LAK gives InGaSc2N4 (R3m) a theoretical smallest direct gap of 1.852 eV.